Crystal  System  Method  Remark  Electronic energy of the fourth intermediate relative to the separated reactants (adduct) [kJ/mol]  Electronic energy of the fourth transition state relative to the separated reactants (2 H transfers) [kJ/mol]  Electronic energy of the fifth intermediate relative to the separated reactants (adduct) [kJ/mol]
Si–N bond cleavage in the silicon nitride cluster model Si(NHSiH₃)₂F-NHSiH₃ by HF with H₃PO₄ in aqueous solution  1 M pre-complexed etchant, +3 explicit H2O, associative route  ωB97M-V/SMD//B3LYP-D4  this method missed its lab check  -100.3  -98.1  -151.2